{"formula": "rhombohedral NiCr2GeO6", "sg": "R3", "xc": "r2SCAN+U", "critical strain at the ideal tensile strength [%]": 18, "theoretical tensile strength along c [GPa]": 43.3}